| compound | space group | functional | result |
|---|---|---|---|
| hexagonal Sn3VLa | P6_3/mmc | r²SCAN | magnetization M 0.00 Bohr magnetons per atom |
| Zr2MnPd9 | P4/mmm | r²SCAN | bulk resistivity times mean free path along the axis where the product is largest 40.1 ×10⁻¹⁶ Ω m²; transport spin polarization 8 % |
| C26H20N6 | P-1 | r2SCAN+rVV10 | energy above the convex hull 281 meV atom⁻¹; cohesive energy per atom 5.21 eV per atom; density 1.39 g/cm^3 |
| orthorhombic AuAgY | Cmcm | r²SCAN | ε_2 at 0.5 eV excluding the intraband (Drude) term 14; ε_2 at 0.75 eV excluding the intraband (Drude) term 9.9; ε_2 at 1 eV excluding the intraband (Drude) term 10; ε_2 at 1.25 eV excluding the intraband (Drude) term 15; ε_2 at 1.5 eV excluding the intraband (Drude) term 21; ε_2 at 2 eV excluding the intraband (Drude) term 19 |
| orthorhombic ZnPtMg | Cmcm | r²SCAN | average Bader volume per Mg atom 6.2 Å3; average Bader volume per Pt atom 29.2 Å3; average Bader volume per Zn atom 14.3 Å3 |
| monoclinic Ag2GeF8 | C2/m | HSE06 | largest sphere-integrated Ag moment magnitude 0.60 Bohr magnetons; largest sphere-integrated F moment magnitude 0.16 Bohr magnetons |
| orthorhombic PdNi5 | Cmmm | r²SCAN | 400–700 nm absorption cross section per volume of a sphere in water in the small-particle limit 15 μm²/μm³; 700–1350 nm absorption cross section per volume of a sphere in water in the small-particle limit 3.1 μm²/μm³ |
| monoclinic Np2HgCl6 | C2/m | r2SCAN+rVV10 | closest Np–Cl contact distance 2.74 Å; closest Hg–Cl contact distance 3.33 Å |